crystal  symmetry  system  method  remark  magnetic moment [μB/atom]
MnSiO3  R-3, rhombohedral  constrained to the MnGeO3 lattice  optB88-vdW  -  0.0
EuAgSeF  P4/nmm, tetragonal  -  SOGGA  -  1.7
Pb2MnO2Cl2  I4/mmm, tetragonal  -  LDA+U  -  0.7
Cu2WBr6  R-3, rhombohedral  -  HSE06 hybrid DFT  -  0.2
NiWO4  P2/c, monoclinic  -  PBEsol+SOC  not the ground state  0.3
ordered VI1.25Br0.75  Cm, monoclinic  -  DFT-LDA  not the ground state  1.0
VPd2Pt  P4/mmm, tetragonal  -  DFT-LDA  -  0.3
MnRh2  C2/m, monoclinic  -  BEEF-vdW  not the ground state  1.1
L10 MnPd  P4/mmm, tetragonal  uniaxial strain ∥ [001]: +3%  DFT-LDA  -  0.0
Ti5Cu3  P-4m2, tetragonal  -  r2SCAN meta-GGA  -  0.3
Rh2Ni3  Immm, orthorhombic  -1% biaxial strain parallel to (100)  optB88-vdW  -  0.3
SrCoS2O8  C2/m, monoclinic  -  PBEsol+SOC  -  0.2
NiZrO3  R-3, rhombohedral  -  r2SCAN+rVV10  -  0.4
ScMnNiPt  F-43m  -  r2SCAN+SOC  -  1.2
La2Co3Ni  R-3m, rhombohedral  -  DFT (PBEsol)  -  0.3
Cr2O  P-3m1, trigonal  constrained to the V2O lattice  MS2  -  0.9